Computed values

Calculations on PdCd₇Si₈As₄P₁₂ (space group P1) with r²SCANh yield a calculated band-gap energy of 0.46 eV.
Calculations on orthorhombic KNbO₃ with HSE06 yield a calculated band-gap energy of 3.42 eV.